## regular Si-Si bond plus N near the Si₄O₅N₂-on-Si(001) interface, 0.1 Å into the amorphous Si4O5N2 from interface 2
r2SCAN results
remark: one site in one model; one charge is only metastable; the defect moves or rebonds away from this site; the same calculation in HSE06 missed its lab check
E(+1/0) − EV, with EV of Si: -0.01 eV

## a Si vacancy near the interface of SiO2 on Si(001) (model 3), 3.4 Å into the Si from interface 1, at a site bonded to 4 Si
HSE06 results
remark: one site in one model; a nearby site is lower; a lower state of another sort isn't counted; includes a wider rearrangement of the stack; this method missed its lab check
E(0/-1) − EV, with EV of Si: 0.91 eV
energy from the 0/-1 defect level up to the conduction band minimum of silicon: 0.21 eV
Fermi level above the amorphous SiO₂ VBM at which charge states 0 and -1 have equal formation energy: 4.33 eV
(0/-1) charge transition level below the CBM of amorphous SiO₂: 3.14 eV

## V_Si near the HfO₂/Si(001) interface, 4.6 Å into the Si from interface 2, the lower (001) face of Si against HfO2, at a site bonded to 4 Si
HSE06 results
remark: one site in one model; a nearby site is lower; a lower state of another sort isn't counted; the defect moves or rebonds away from this site; not converged with the cell's size; this method missed its lab check
E(0/-1) − EV, with EV of Si: 0.91 eV
energy from the 0/-1 defect level up to the conduction band minimum of silicon: 0.21 eV
Fermi level above the amorphous HfO₂ VBM at which charge states 0 and -1 have equal formation energy: 3.73 eV
(0/-1) charge transition level below the CBM of amorphous HfO₂: 1.82 eV
E(-1/-2) − EV, with EV of Si: 0.98 eV
energy from the -1/-2 defect level up to the conduction band minimum of silicon: 0.15 eV

## interstitial O near the Si(001)/Si₂N₂O interface, 4.4 Å into the amorphous Si2N2O from interface 1, bonded to 2 Si at charge 0, bonded to 3 Si at charge -2
HISS results
remark: one site in one model; one charge is only metastable; includes a wider rearrangement of the stack; not converged with the cell's size; the same calculation in HSE06 missed its lab check
E(0/-2) − EV, with EV of Si: 1.77 eV

## interstitial H near the Si(001)/HfSiO₄ interface, 0.2 Å into the amorphous HfSiO4 from interface 2, the lower (001) face of Si against HfSiO4, bonded to 2 Si at charge +1, bonded to 1 Si at charge -1
r2SCAN results
remark: one site in one model; the same calculation in HSE06 missed its lab check
E(+1/0) − EV, with EV of Si: 0.19 eV
E(0/-1) − EV, with EV of Si: 0.48 eV

## interstitial H near the Si(111)/Si₃N₄ interface, 2.4 Å into the Si from interface 1, bonded to 1 Si at charge +1, bonded to 1 Si at charge -1
r2SCAN results
remark: one site in one model; a metastable level in HSE06; the same calculation in HSE06 missed its lab check
E(0/-1) − EV, with EV of Si: 0.73 eV